Calculated properties

OH-terminated α-cristobalite SiO2(101) bearing 4.9 single Si–OH groups per square nanometer, Cl atom (in Cl3H2Hf2O3; bonded to Hf; accepting an H bond from O; one of 3 alike) of the adsorbed product of the step Hf-O-H* + HfCl4 → Hf-O-HfCl3* + HCl (earlier: HfCl4 binds at O-H and loses Cl as HCl, then H2O replaces the grafted group's Cl with OH, releasing HCl (three times)), surface coverage 0.61 nm⁻² by PBEsol ΔSCF on r2SCAN+rVV10 geometries (remark: its lab check passed, but had no case like this; the product may have lower forms) → core-level Cl 2p3/2 binding energy (from the vacuum level of the adsorbate-free surface, calibrated to one measured line) 204.71 eV
clean Ru(0001), Cl atom (bonded to Ta, and to Ru of the surface; one of 2 alike) of intact adsorbed TaCl5, surface coverage 0.99 nm⁻² by r2SCAN ΔSCF on r2SCAN+rVV10 geometries (remark: its lab check passed, but had no case like this) → core-level Cl 2p3/2 binding energy (from the Fermi level, calibrated to one measured line) 199.04 eV
clean Mo(110), Cl atom (in Cl4Mo; bonded to Mo, and to Mo of the surface; one of 2 alike) of the adsorbed product of the step MoCl5 → MoCl4* + Cl*, surface coverage 0.89 nm⁻² by PBEsol ΔSCF on r2SCAN+rVV10 geometries (remark: its lab check passed, but had no case like this; the product may have lower forms) → core-level Cl 2p3/2 binding energy (from the Fermi level, calibrated to one measured line) 198.97 eV